DFT results

Task: estimate the r2SCAN result for Ba2Pd4InSn3 (space group P-4m2).
Answer: CIELAB lightness L* 84, a* (CIELAB colour) -3, b* (CIELAB color) 23 and chroma C* 23